Crystal; Case; Method; Remark; Result
amorphous Al2O3 with 7.2 OH per nm²; "reaction O-H* + MoO2Cl2 → O-MoO2Cl* + HCl at a full inhibitor layer of ethanol (bound by EtOH + OH* → C2H5O* + H2O; 5.4 per nm²), less one molecule per cell,, 1.11 nm² cell"; optB88-vdW//r2SCAN+rVV10; "not checked against measurements; one patch of a glass that a learned potential made; the slab has a lower form"; "transition-state energy referenced to the reactants at infinite separation -0.38 eV; activation energy from the adsorbed state 0.65 eV; energy of the adsorbed products relative to the separated reactants -0.43 eV; energy of the separated products relative to the separated reactants -0.36 eV"
Ru (0001), bare; "reaction Ru(tmm)(CO)3 → Ru(tmm)(CO)2* + CO* (Ru(tmm)(CO)3 = tricarbonyl(trimethylenemethane)ruthenium) at a full inhibitor layer of 1,3-dimethylimidazol-2-ylidene (bound by IMe → C5H7N2* + ½ H2; 3.8 per nm²), 1.57 nm² periodic slab model"; rev-vdW-DF2//r2SCAN+rVV10; "not checked against measurements; from a constrained structure, not a true saddle"; "transition-state energy referenced to the reactants at infinite separation 3.85 eV; activation energy from the adsorbed state 4.30 eV; inhibitor-induced shift in transition-state energy (inhibited minus uninhibited surface, each at its best site) 7.19 eV"
bare W(110); "reaction Zr(NMe2)4 → C8H23N4Zr* + H* (by C-H scission; Zr(NMe2)4 = tetrakis(dimethylamido)zirconium) at a full inhibitor layer of aniline (bound by aniline → C6H6N* + ½ H2; 2.0 per nm²), less one molecule per cell,, 1.48 nm² cell"; rev-vdW-DF2//r2SCAN+rVV10; "not checked against measurements; from a constrained structure, not a true saddle"; "transition-state energy referenced to the reactants at infinite separation -1.98 eV; activation energy from the adsorbed state 0.23 eV; inhibitor-induced shift in transition-state energy (inhibited minus uninhibited surface, each at its best site) 1.23 eV"
non-crystalline Si3N4 with 4.3 surface NH2 and 4.3 surface NH per square nanometer; "reaction Ru(tmm)(CO)3 → Ru(tmm)(CO)2* + CO (Ru(tmm)(CO)3 = tricarbonyl(trimethylenemethane)ruthenium) at a full inhibitor layer of butanoic acid (bound by nPrCOOH + NH2* → C4H7O2* + NH3; 4.3 per nm²), 1.16 nm² periodic slab model"; optB88-vdW//r2SCAN+rVV10; "not checked against measurements; from a constrained structure, not a true saddle; its edge-sharing tetrahedra may be unusually reactive; one patch of a glass that a learned potential made; the slab has a lower form"; "transition-state energy referenced to the reactants at infinite separation 2.80 eV; activation energy from the adsorbed state 3.57 eV; inhibitor-induced shift in transition-state energy (inhibited minus uninhibited surface, each at its best site) 2.09 eV"
amorphous SiO2 with 4.1 OH/nm²; "reaction O-H* + MoO2Cl2 → O-MoO2Cl* + HCl at a full inhibitor layer of pivalic acid (bound by tBuCOOH + OH* → C5H9O2* + H2O; 2.8 per nm²), 1.45 nm² periodic slab model"; rev-vdW-DF2//r2SCAN+rVV10; "not checked against measurements; one patch of a glass that a learned potential made; the slab has a lower form"; "transition-state energy referenced to the reactants at infinite separation 0.25 eV; activation energy from the adsorbed state 0.74 eV; energy of the adsorbed products relative to the separated reactants 0.06 eV; energy of the separated products relative to the separated reactants -0.07 eV"
clean (100)-oriented TiN surface; "reaction Mo(PhEt)2 → C16H19Mo* + H* (by C-H scission, with the H going to the surface's N; Mo(PhEt)2 = bis(ethylbenzene)molybdenum), 1.16 nm² periodic slab model"; r2SCAN+rVV10; "this method missed its lab check on barriers; a structure isn't fully relaxed; crowded by its periodic images"; transition-state energy referenced to the reactants at infinite separation -0.09 eV
Cu (111), bare; "reaction CoCp2 → Co(C5H5)* + C5H5* (CoCp2 = bis(cyclopentadienyl)cobalt) at a full inhibitor layer of aniline (bound by aniline → C6H6N* + ½ H2; 5.4 per nm²), 1.48 nm² periodic slab model"; r2SCAN+rVV10; "not checked against measurements; a surface atom is drawn up, over an unknown barrier; from a constrained structure, not a true saddle"; "transition-state energy referenced to the reactants at infinite separation 3.53 eV; activation energy from the adsorbed state 4.11 eV; inhibitor-induced shift in transition-state energy (inhibited minus uninhibited surface, each at its best site) 3.37 eV"
amorphous HfO2 with 6.7 OH/nm²; "reaction O-H* + Hf(MeCp)2Me(OMe) → O-Hf(MeCp)2(OMe)* + CH4 (Hf(MeCp)2Me(OMe) = methoxo(methyl)bis(methylcyclopentadienyl)hafnium) at a full inhibitor layer of aniline (bound by aniline + OH* → C6H6N* + H2O; 4.2 per nm²), 1.19 nm² periodic slab model"; HSE06-D3(BJ)//r2SCAN+rVV10; "not checked against measurements; a surface atom is drawn up, over an unknown barrier; from a constrained structure, not a true saddle; one patch of a glass that a learned potential made"; "transition-state energy referenced to the reactants at infinite separation 2.99 eV; activation energy from the adsorbed state 3.85 eV; inhibitor-induced shift in transition-state energy (inhibited minus uninhibited surface, each at its best site) 3.66 eV"
Si(111), with one H on each top Si atom; etch step I(g) → I (on the site's own Ge), with the surface's Ge-I parted (the first reaction of I• near the Ge-Si back bond of (*Si)GeI3), 1.15 nm² cell; HSE06-D3(BJ)//r2SCAN+rVV10 with a ωB97M-V cluster correction; "r2SCAN+rVV10 missed its lab check on barriers; a barrierless path may exist; another bond may react more easily; its electronic state is in doubt; semilocal DFT tends to lower or remove radicals' barriers; without the halogen atom's spin-orbit coupling"; energy of the TS referenced to the separated reactants 1.01 eV
Si28B24N54C8H10 model of amorphous SiBCN with 8 at.% hydrogen; reaction Si-C + NH3 → Si-NH2 + H-C of one molecule with one Si-C bond, for one representative 1.82 Å Si–C bond, attacked Si coordinated by 3 N and 1 C, leaving C by 2 B and 2 Si, at 104°, 111° and 119° to the breaking bond; PBE0-D3(BJ) on r2SCAN+rVV10 geometries; "barely checked against measurements; the glass is a bond-switching model; other bonds change too; this glass's gap and easiest reactions may be those of defects; probably about 0.2 eV too low, to judge by coupled cluster on molecules"; "E_TS (vs. free gas + empty glass) 8.75 eV; barrier height from the molecule's lowest-energy configuration adjacent to the bond 0.73 eV"